Calculated properties

With vdW-DF2, we obtain for a hexagonal CsNiCl3(11-20) slab (P63/mmc) (d_slab = 7.1 Å) (remark: doubtful: it includes the strain energy of another functional's geometry) an E_surf of 0.4 J m-2.

With PBE+D3(BJ), we obtain for monoclinic In6Se5S (Cm) a hole conductivity effective mass (directional harmonic mean) of 0.138 m0.